{"formula": "Ir2 V1", "sg": "I41/amd", "case": "(101) slab, 7.4 Å thick film", "xc": "vdW-DF2", "remark": "doubtful: it includes the strain energy of another functional's geometry", "surface energy [J/m2]": 2.4}
{"formula": "3R-niobium disulfide", "sg": "R3m", "xc": "r2SCAN+D3(BJ)", "density of states within about 0.4 eV of the Fermi level [states/eV per atom]": 0.700}
{"formula": "Rb1 Sb1", "sg": "P212121", "case": "(001) slab, 12.7 Å thick film", "xc": "HSE06 hybrid DFT", "mean distance to the nearest neighbour [Å]": 3.257, "distance between the film's outermost nuclei [Å]": 11.56, "shortest distance between two atoms [Å]": 2.862}
{"formula": "Ge1 Pd9 Zr2", "sg": "P4/mmm", "case": "point defect Zr(Pd)⁰ (site 4 of 4), vs. pure elements, 24 atoms/cell", "xc": "SevenNet-0 (machine-learned potential)", "formation energy [eV]": -0.5}
{"formula": "Nb13 Rh3", "sg": "Amm2", "case": "point defect Au(Rh) (next to 12 Nb and 2 Rh), 1-in-6 replacement", "xc": "HSE06 hybrid DFT", "density of states within about 0.4 eV of the Fermi level [states/eV per atom]": 0.657}
{"formula": "Pt1 Ru5", "sg": "P-62m", "case": "point defect Ir(Ru) (next to 3 Pt and 9 Ru), 1-in-30 replacement", "xc": "HSE06 hybrid DFT", "density of states within about 0.4 eV of the Fermi level [states/eV per atom]": 0.713}
{"formula": "Cu1 Gd1 O1 Se1", "sg": "P4/nmm", "case": "(100) slab, 3.9 Å thick film", "xc": "HSE06 hybrid DFT", "remark": "doubtful: it includes the strain energy of another functional's geometry", "surface energy [J/m2]": 0.7}
{"formula": "Ba1 Cu2 In1", "sg": "P63/mmc", "xc": "MACE-MPA-0 (machine-learned potential)", "bulk modulus [GPa]": 38}
{"formula": "In4P3Sb", "sg": "Amm2", "case": "As substituting for Sb, 1 in 4", "xc": "DFT-LDA", "remark": "doubtful: it includes the strain energy of another functional's geometry", "substitution energy [eV]": -0.4}
{"formula": "Al1 Cu2 Ir1 Sc4", "sg": "R-3m", "case": "(10-10) slab, 5.3 Å thick film", "xc": "DFT-LDA", "remark": "doubtful: it includes the strain energy of another functional's geometry", "surface energy [J/m2]": 1.9}
{"formula": "Bi4 S1 Se4 Te1", "sg": "Cm", "xc": "rev-vdW-DF2", "calculated band gap [eV]": 0.2}
{"formula": "Au4 Ca1 Pd2", "sg": "I4/mmm", "case": "point defect Cd(Au), 1-in-16 replacement", "xc": "rev-vdW-DF2", "remark": "doubtful: it includes the strain energy of another functional's geometry", "substitution energy [eV]": -0.2}
{"formula": "Hg19 Rb5", "sg": "I4/m", "case": "point defect V(Rb)⁰ (17-fold site), 24-site supercell, μ_Rb at the Rb-rich limit", "xc": "GGA-PBEsol", "formation energy [eV]": 1.6}
{"formula": "Lu1 Na1 Se2", "sg": "R-3m", "xc": "PET-OMAD-S (machine-learned potential)", "formation energy [eV/atom]": -1.5}
{"formula": "NbIrB3", "sg": "Cmcm", "case": "(001) surface, 9.5 Å film", "xc": "GGA-PBEsol", "density of states within about 0.2 eV of the Fermi level [states/eV per atom]": 0.244}
{"formula": "Rh8 Sn1", "sg": "I4/mmm", "xc": "DFT-LDA", "calculated band gap [eV]": 0.0}
{"formula": "Pt1 S8 Se2 Sn4", "sg": "Cm", "xc": "r2SCAN+D3(BJ)", "mean spacing of the layers [Å]": 5.960}
{"formula": "Au4 Y1 Zn3", "sg": "R-3m", "case": "point defect Sc(Y), 1-in-4 replacement", "xc": "HSE06 hybrid DFT", "substitution energy [eV]": 0.6}
{"formula": "Cd2 Hg1 Mg1 S4", "sg": "Pm", "case": "point defect V(Hg)⁰, supercell of 32 atoms", "xc": "r2SCAN+D4", "remark": "doubtful: the moment doesn't fit the electron count, so bands are partly filled on this k-mesh", "calculated widest gap near the Fermi level [eV]": 1.642, "calculated gap between filled and empty levels [eV]": 0.000}
{"formula": "Br1 I2 La1", "case": "point defect Se(Br) in a sheet, 1-in-8 replacement", "xc": "SCAN+rVV10", "electron affinity [eV]": 5.6}
{"formula": "Ga3 In2 Ni1 Y3", "sg": "P-62m", "case": "(10-10) slab, 12.3 Å thick film", "xc": "r2SCAN meta-GGA", "mean distance to the nearest neighbour [Å]": 2.729, "distance between the film's outermost nuclei [Å]": 10.91, "shortest distance between two atoms [Å]": 2.601}
{"formula": "CaZrF6", "sg": "Cmme", "case": "neutral Ca-on-Zr antisite, 32-atom cell", "xc": "GGA-PBEsol", "remark": "doubtful: the cell's symmetry or starting geometry may have kept it from a lower structure", "calculated widest gap near the Fermi level [eV]": 6.162, "calculated gap between filled and empty levels [eV]": 0.000}
{"formula": "Ba2ZnAsSb", "sg": "P21/m", "case": "neutral As vacancy, 30-atom cell, from the pure elements", "xc": "r2SCAN meta-GGA", "formation energy [eV]": 2.7}
{"formula": "Ag2 Co2 Cu1", "sg": "R3m", "case": "(11-20) slab, 6.6 Å thick film", "xc": "r2SCAN meta-GGA", "mean distance to the nearest neighbour [Å]": 2.493, "distance between the film's outermost nuclei [Å]": 5.759, "shortest distance between two atoms [Å]": 2.286}
{"formula": "N1 Sc3 Si1", "case": "(100)-oriented film, thickness t ≈ 9 Å (ordered-cell indices), Ga substitution at the outermost Sc sites", "xc": "optB88-vdW", "work function [eV]": 4.1}
{"formula": "monoclinic zirconia", "case": "point defect Ce(Zr), 1-in-8 replacement", "xc": "r2SCAN meta-GGA", "substitution energy [eV]": 0.8}
{"formula": "BaPtAl2", "sg": "R3m", "case": "(11-20) surface, 6.5 Å film", "xc": "HSE06 hybrid DFT", "work function [eV]": 3.0}
{"formula": "Mo1 Nb1 Rh1 Ta1", "sg": "F-43m", "case": "point defect Rh(Nb)⁰, vs. pure elements, 32 atoms/cell", "xc": "r2SCAN meta-GGA", "formation energy [eV]": 0.1}
{"formula": "Fe5Ir4", "sg": "I4/mmm", "xc": "MACE-MPA-0 (machine-learned potential)", "shear modulus (Hill average) [GPa]": 104.9, "Young's modulus (Hill average) [GPa]": 267.0, "elastic constant C11 [GPa]": 348.4, "elastic constant C12 [GPa]": 94.37, "elastic constant C13 [GPa]": 151.9, "elastic constant C33 [GPa]": 271.9}
{"formula": "Cd1 O3 Sr2", "sg": "Imm2", "case": "point defect Zn(Cd), 1-in-5 replacement", "xc": "HSE06 hybrid DFT", "remark": "doubtful: it includes the strain energy of another functional's geometry", "substitution energy [eV]": -0.5}
{"formula": "Ca1 Ni3 Sb2", "sg": "C2/m", "case": "(100) slab, 7.1 Å thick film", "xc": "HSE06 hybrid DFT", "calculated band gap [eV]": 0.0}
{"formula": "Al4 As7 B3", "sg": "Imm2", "case": "point defect Sn(B) (site 2 of 2), 1-in-6 replacement", "xc": "r2SCAN meta-GGA", "lattice constant a [Å]": 3.848, "lattice constant b [Å]": 26.50, "lattice constant c [Å]": 5.423, "mean distance from the doped site to its 4 nearest neighbours [Å]": 2.627, "change in volume per atom [%]": 5.732}